{"compound": "CdI2-type palladium ditelluride", "system": "ε_[11-20] = -2%, uniaxial", "method": "HSE", "density of states within about 0.2 eV of the Fermi level [states/eV per atom]": 0.379, "mean Fermi velocity [10⁵ m/s]": 7.141, "energy relative to the unstrained cell [meV/atom]": 2.949, "uniaxial stress, positive in tension [GPa]": -1.845}
{"compound": "Al4Pt2GaGe", "space_group": "P-6m2", "method": "BLYP", "density of states within about 0.2 eV of the Fermi level [states/eV per atom]": 0.269}